DFT results

Task: estimate the RPBE//rev-vdW-DF2 result for the reaction cyclo[CH(O)CHCHCHCHCH]* + O* → cyclo[CCHCH(O)CHCHCH]* + OH* on Ru(0001).
Answer: activation energy E$_a$ (reference: reactants adsorbed separately) 1.84 eV

Q: What does RPBE//rev-vdW-DF2 give for the Langmuir–Hinshelwood step cyclo[CH(O)CHCHCHCHCH](a) + O(a) → cyclo[CCH(O)CHCHCHCH](a) + OH(a) over Mo(111)?
A: The activation energy E$_a$ (reference: reactants adsorbed separately) is 1.32 eV.